Calculated properties

Calculations on a random distribution of V on the Al sublattice of cubic AlNi in Pm-3m, No. 221 (11.8 per 100 lattice sites, or 24% of the Al sites, begun with parallel moments) with r²SCAN on PBEsol geometries (remark: this functional tends to overestimate metals' moments) yield a density of states at the Fermi level of 0.54 states/(eV atom). Calculations on Sc diffusion along the symmetric tilt grain boundary of hcp Ru with boundary plane (10-11) and tilt axis [1-210] with r2SCAN meta-GGA (remark: this method missed its lab check) yield a Q = E_f + Em along [1-210] (E_f = 0 if no defect must form) of 3.62 eV, a Q = E_f + Em along [10-1-2] (E_f = 0 if no defect must form) of 4.47 eV, a minimum activation energy over directions, referenced to bulk diffusion of -1.19 eV and a minimum Qgb plus segregation energy, relative to lattice diffusion of -1.66 eV. With DFT (PBEsol), we obtain for Y,F-codoped monoclinic Hf0.5Zr0.5O2 (P21/c) with Y on 12.5% of cation sites and F on 6.25% of anion sites (stress-free, one quasi-random Hf14Zr14Y4O60F4 cell) (remark: not checked against measurements) a relative energy (polar Pca2_1 phase = 0) of -47.4 meV per formula unit. With a mean-field microkinetic model on RPBE//rev-vdW-DF2 (worse than guessing on published processes), we obtain for Rh-on-Rh(211) thermal ALD (Rh(C5H4Et)(cod) → CH3OH) (doses: 10 Pa for 2 s then 100 Pa for 10 s, with 5 s purges, cod: 1,5-cyclooctadiene) (remark: this model missed its lab check; every site acts as a step edge in the model; the precursor already loosens a ligand as it lands; the model has no sink for the precursor's carbon, so any that stays limits growth; no growth of Rh; that may be false, as this functional puts deposition too far uphill) a net number of Rh atoms deposited per unit area per cycle at 100 °C of 0.00 atoms/nm², a net number of Rh atoms deposited per unit area per cycle at 200 °C of 0.00 atoms/nm², a net number of Rh atoms deposited per unit area per cycle at 300 °C of 0.00 atoms/nm² and a net number of Rh atoms deposited per unit area per cycle at 400 °C of 0.00 atoms/nm².